amorphous HfO2 with 6.7 OH per nm², reaction O-H* + Hf(NO3)4 → O-Hf(NO3)3* + HNO3 at a full inhibitor layer of aniline (bound by aniline + OH* → C6H6N* + H2O; 4.2 per nm²), less one molecule per cell,, 1.19 nm² cell
functional: rev-vdW-DF2//r²SCAN+rVV10
remark: not checked against measurements; one patch of a glass that a learned potential made
reaction energy including product desorption, relative to the separated reactants: -0.60 eV

methylated amorphous SiO2 with 2.8 Si-CH3/nm² and 1.4 OH/nm² (model of SiOCH), Si(NCO)4 adsorbed, 1.45 nm² surface unit cell, gas-phase pressure of 10 Pa
functional: transition-state theory on r²SCAN+rVV10
remark: not checked against measurements; one patch of a glass that a learned potential made; the slab may have a lower form
log10 of the fractional coverage of physisorbed or chemisorbed intact molecules in equilibrium with the gas at 250 °C, not counting reactions: -7.4

TiN(111) with a full layer of O in the places of the next N, and H on one O in three, carrying the product of O-H* + MoF6 → O-MoF5* + HF, reaction MoF5* + H2 → MoHF4* + HF, 0.93 nm² surface unit cell, gas-phase pressure of 10 Pa
functional: transition-state theory on optB88-vdW//r²SCAN+rVV10
remark: not checked against measurements
log10(net TOF / s⁻¹) at 150 °C, without competing reactions: -16.0
log10(net TOF / s⁻¹) at 250 °C, without competing reactions: -12.6
log10(net TOF / s⁻¹) at 350 °C, without competing reactions: -10.2
log10(net TOF / s⁻¹) at 450 °C, without competing reactions: -8.5